bare Cu(111) surface, ordered monolayer of the thiol C12H10S (R-SH → RS* + ½ H2, R = biphenyl-4-yl), 3.64 molecules per nm², 1 per cell by optB88-vdW on rev-vdW-DF2 geometries (remark: this kind of calculation missed its lab check; without the metal adatoms that real thiolates bind; such changes were mostly too negative; noisy by about 0.05 eV) -> ΔWF upon coating -0.94 eV